Q: What does r2SCAN+U give for the (100) surface plane of zircon-type gadolinium vanadate?
A: The adsorption energy E_ads of H2O on a surface metal or metalloid cation is -0.83 eV, the adsorption energy E_ads of CO on a surface metal or metalloid cation is -0.36 eV and the E_ads(CO) − E_ads(H2O) on a metal or metalloid ion is 0.47 eV.

Q: What does r2SCAN+U give for the (001) surface plane of HfV2O6 (space group #12)?
A: The adsorption energy E_ads of H2O on a surface metal or metalloid cation is -0.70 eV, the adsorption energy E_ads of NH3 on a surface metal or metalloid cation is -1.07 eV and the E_ads(H2O) − E_ads(NH3) on a metal or metalloid ion is 0.37 eV.